DFT results

cubic Sr$_2$FeTaO$_6$ in Fm-3m was studied in DFT-PBEsol, where its magnetic moment per atom equals 0.48 μ_B/atom.
Within HSE06+D3, hexagonal FeN$_3$O$_3$Br in P6$_3$mc (at 2 GPa) is found to have a ΔV/V$_0$ of -12.79 %.
Within DFT-HSE06, Sr4SnS5 in I4/m is found to have a computed band gap E$_g$ of 2.26 eV.
Within AM05, MoAu3 in I4/mmm (remark: doubtful: it includes the strain energy of another functional's geometry) is found to have a ΔH$_f$ of 0.35 eV/atom.